Calculated properties

[HSE06] BaRh2Sn (P6_3/mmc), -3% biaxial strain in the (10-10) plane, other dimensions held: computed band gap = 0.0 eV
[PBEsol] PbZn3Te4 (I-42m): formation energy = -0.3 eV/atom